First-principles data

[r²SCAN+rVV10] bare W(110), reaction [S]* + Mo(NtBu)2(NMe2)2 → NMe2* + [S]Mo(NtBu)2(NMe2)* (Mo(NtBu)2(NMe2)2 = bis(tert-butylimido)bis(dimethylamido)molybdenum) at a full inhibitor layer of butanethiol (bound by BuSH → C4H9* + S* + ½ H2; 2.7 per nm²), 1.48 nm² cell (remark: an unconfirmed saddle): Bader partial charge on the reacting W atom in the transition-state structure = 0.59 e, Bader partial charge on the reacting S atom in the transition-state structure = -1.02 e, Bader partial charge on the reacting Mo atom in the transition-state structure = 2.12 e, Bader partial charge on the reacting N atom in the transition-state structure = -1.15 e